Simulation summary

| crystal | system | theory | remark | result |
|---|---|---|---|---|
| In-Zn-O in the amorphous phase (In:Zn at. ratio 1:3) | Zn atom (bonded to 4 O; 3.52 Å from the defect) at an O vacancy holding one H (charge -1; as H on metal; the missing O was bonded to 1 In and 3 Zn; nearest metals Zn at 1.5 Å, Zn at 1.8 Å, In at 2.0 Å, Zn at 2.5 Å and Zn at 3.1 Å) | r2SCAN | such values missed their lab check; a learned potential made the glass; it may ionize in a larger cell; metals trap two of the electrons, and in HSE06 such forms are almost never as stable as charge +1 | ⁶⁷Zn quadrupolar coupling constant C_Q 46.1 MHz; quadrupole asymmetry parameter η 0.09 |
| InGaZnO₄ (amorphous, low density, 4.75 g/cm³) | Zn atom (bonded to 4 O at 1.91 to 1.99 Å), quenched, defect-free, sample ID 6 | r2SCAN | such values missed their lab check; a learned potential made the glass; the sign means little, as η is near 1 | ⁶⁷Zn quadrupolar coupling constant C_Q 18.7 MHz; quadrupole asymmetry parameter η 0.95 |
| a-In–Ga–Zn–O with cation ratio In:Ga:Zn = 1:3:6 | Zn atom (bonded to 5 O at 1.96 to 2.16 Å), quenched, defect-free, sample ID 2 | LAK on r2SCAN geometries | such values missed their lab check; a learned potential made the glass; the sign means little, as η is near 1 | ⁶⁷Zn quadrupolar coupling constant C_Q 3.8 MHz |
| a-In–Ga–Zn–O with cation ratio In:Ga:Zn = 1:3:2 | Zn atom (bonded to 4 O; to 5 O without the defect; 2.92 Å from the defect) at interstitial H (charge -1; as H on metal; nearest metals Ga at 1.6 Å, Ga at 2.4 Å, Zn at 2.4 Å, Ga at 2.8 Å and Zn at 2.9 Å) | LAK on r2SCAN geometries | such values missed their lab check; a learned potential made the glass; usually not the lowest form at this charge; includes a lasting rearrangement of the glass | ⁶⁷Zn quadrupolar coupling constant C_Q 32.1 MHz |
| a-In–Ga–Zn–O with cation ratio In:Ga:Zn = 3:1:2 | Zn atom (bonded to 4 O; 3.33 Å from the defect) at an O vacancy (charge +2; the missing O was bonded to 2 In and 1 Zn; nearest metals Zn at 2.0 Å, In at 2.3 Å, In at 2.6 Å, Ga at 3.2 Å and Zn at 3.3 Å) | LAK on r2SCAN geometries | such values missed their lab check; a learned potential made the glass | ⁶⁷Zn quadrupolar coupling constant C_Q 25.4 MHz |
| a-In–Ga–Zn–O with cation ratio In:Ga:Zn = 2:1:1 | Zn atom (bonded to 4 O; 3.84 Å from the defect) at an O vacancy (charge 0; the missing O was bonded to 2 In and 2 Zn; nearest metals In at 1.3 Å, In at 1.8 Å, Zn at 2.3 Å, Zn at 2.7 Å and Ga at 3.5 Å) | r2SCAN | such values missed their lab check; a learned potential made the glass; includes a lasting rearrangement of the glass; the sign means little, as η is near 1 | ⁶⁷Zn quadrupolar coupling constant C_Q -16.4 MHz; quadrupole asymmetry parameter η 0.99 |
| In-Zn-O in the amorphous phase (In:Zn at. ratio 1:1) | Zn atom (bonded to 4 O; 2.25 Å from the defect) at interstitial H (charge -1; as a hydroxyl; nearest metals Zn at 2.3 Å, In at 2.5 Å, In at 2.6 Å, In at 2.8 Å and In at 2.8 Å) | r2SCAN | such values missed their lab check; a learned potential made the glass; metals trap two of the electrons, and in HSE06 such forms are almost never as stable as charge +1; includes a lasting rearrangement of the glass | ⁶⁷Zn quadrupolar coupling constant C_Q -11.7 MHz; quadrupole asymmetry parameter η 0.40 |
| a-In–Ga–Zn–O with cation ratio In:Ga:Zn = 1:1:2 | Zn atom (neighbours O at 1.92, 2.00 and 2.06 Å; H at 1.65 Å; nearest metal Zn at 2.81 Å; 1.65 Å from the defect) at an O vacancy holding one H (charge +1; as H on metal; the missing O was bonded to 1 In and 2 Zn; nearest metals Zn at 1.8 Å, In at 2.0 Å, Zn at 2.8 Å, Zn at 2.9 Å and Zn at 3.0 Å) | LAK on r2SCAN geometries | such values missed their lab check; a learned potential made the glass | ⁶⁷Zn quadrupolar coupling constant C_Q -21.5 MHz; quadrupole asymmetry parameter η 0.23 |
| a-In–Ga–Zn–O with cation ratio In:Ga:Zn = 2:1:3 | Zn atom (bonded to 4 O; to 5 O without the defect; 2.26 Å from the defect) at an O vacancy holding two H (charge +2; as one H on metal and a hydroxyl; the missing O was bonded to 1 In and 2 Zn; nearest metals Zn at 1.9 Å, In at 2.2 Å, Zn at 2.4 Å, In at 3.1 Å and Zn at 3.6 Å) | LAK on r2SCAN geometries | such values missed their lab check; a learned potential made the glass | ⁶⁷Zn quadrupolar coupling constant C_Q 46.3 MHz |
| a-In–Ga–Zn–O with cation ratio In:Ga:Zn = 2:1:2 | Zn atom (bonded to 3 O and 1 H; to 4 O without the defect; 1.94 Å from the defect) at an O vacancy holding one H (charge +1; as H on metal; the missing O was bonded to 1 In, 1 Ga and 1 Zn; nearest metals Ga at 1.8 Å, Zn at 1.9 Å, In at 2.2 Å, In at 3.5 Å and Ga at 3.5 Å) | HSE06 on r2SCAN geometries | such values missed their lab check; a learned potential made the glass | ⁶⁷Zn quadrupolar coupling constant C_Q 33.3 MHz |
| a-In–Ga–Zn–O with cation ratio In:Ga:Zn = 5:1:3 | Zn atom (bonded to 4 O; 2.75 Å from the defect) at an O vacancy holding one H (charge -1; as H on metal; the missing O was bonded to 1 Ga and 2 Zn; nearest metals Zn at 2.0 Å, Zn at 2.0 Å, Ga at 2.1 Å, In at 2.6 Å and Ga at 3.3 Å) | r2SCAN | such values missed their lab check; a learned potential made the glass; metals trap two of the electrons, and in HSE06 such forms are almost never as stable as charge +1 | ⁶⁷Zn quadrupolar coupling constant C_Q 38.5 MHz; quadrupole asymmetry parameter η 0.46 |
| Ga-Zn-O in the amorphous phase (Ga:Zn at. ratio 1:1) | Zn atom (bonded to 4 O at 1.94 to 2.03 Å), quenched, defect-free, sample ID 1 | HSE06 on r2SCAN geometries | such values missed their lab check; a learned potential made the glass; the sign means little, as η is near 1 | ⁶⁷Zn quadrupolar coupling constant C_Q -17.9 MHz |
| a-In–Ga–Zn–O with cation ratio In:Ga:Zn = 1:1:4 | Zn atom (bonded to 4 O; 3.39 Å from the defect) at an O vacancy holding one H (charge +1; as H on metal; the missing O was bonded to 1 In, 1 Ga and 2 Zn; nearest metals Ga at 1.9 Å, Zn at 2.0 Å, In at 2.5 Å, Zn at 2.6 Å and Zn at 3.3 Å) | HSE06 on r2SCAN geometries | such values missed their lab check; a learned potential made the glass | ⁶⁷Zn quadrupolar coupling constant C_Q 25.4 MHz |
| amorphous Ga-Zn oxide (Ga:Zn = 1:5) | Zn atom (bonded to 4 O; 3.52 Å from the defect) at an O vacancy holding one H (charge -1; as H on metal; the missing O was bonded to 4 Zn; nearest metals Zn at 1.7 Å, Zn at 2.1 Å, Zn at 2.2 Å, Zn at 2.7 Å and Ga at 3.1 Å) | r2SCAN | such values missed their lab check; a learned potential made the glass; it may ionize in a larger cell; metals trap two of the electrons, and in HSE06 such forms are almost never as stable as charge +1 | ⁶⁷Zn quadrupolar coupling constant C_Q 17.8 MHz; quadrupole asymmetry parameter η 0.71 |
| a-In–Ga–Zn–O with cation ratio In:Ga:Zn = 2:2:1 | Zn atom (bonded to 4 O and 1 H; to 5 O without the defect; 1.85 Å from the defect) at interstitial H (charge -1; as H on metal; nearest metals Ga at 1.8 Å, Zn at 1.9 Å, In at 2.0 Å, Ga at 3.3 Å and Zn at 3.7 Å) | LAK on r2SCAN geometries | such values missed their lab check; a learned potential made the glass; usually not the lowest form at this charge | ⁶⁷Zn quadrupolar coupling constant C_Q 22.5 MHz |
| Ga-Zn-O in the amorphous phase (Ga:Zn at. ratio 1:2) | Zn atom (bonded to 5 O at 1.95 to 2.38 Å), quenched, defect-free, sample ID 2 | LAK on r2SCAN geometries | such values missed their lab check; a learned potential made the glass | ⁶⁷Zn quadrupolar coupling constant C_Q 23.4 MHz |
| In-Zn-O in the amorphous phase (In:Zn at. ratio 2:1) | Zn atom (neighbours O at 2.03, 2.04, 2.08 and 2.20 Å; H at 1.74 Å; nearest metal Zn at 2.87 Å; 1.74 Å from the defect) at an O vacancy holding one H (charge +1; as H on metal; the missing O was bonded to 2 In and 2 Zn; nearest metals In at 2.1 Å, Zn at 2.2 Å, Zn at 2.6 Å, In at 2.6 Å and Zn at 3.3 Å) | HSE06 on r2SCAN geometries | such values missed their lab check; a learned potential made the glass | ⁶⁷Zn quadrupolar coupling constant C_Q -16.1 MHz; quadrupole asymmetry parameter η 0.48 |
| a-In–Ga–Zn–O with cation ratio In:Ga:Zn = 1:2:1 | Zn atom (bonded to 4 O; 3.33 Å from the defect) at an O vacancy (charge +2; the missing O was bonded to 3 Ga; nearest metals Ga at 2.5 Å, Ga at 2.7 Å, Ga at 3.3 Å, Zn at 3.3 Å and Zn at 3.4 Å) | r2SCAN | such values missed their lab check; a learned potential made the glass; includes a lasting rearrangement of the glass; the sign means little, as η is near 1 | ⁶⁷Zn quadrupolar coupling constant C_Q 27.1 MHz; quadrupole asymmetry parameter η 0.94 |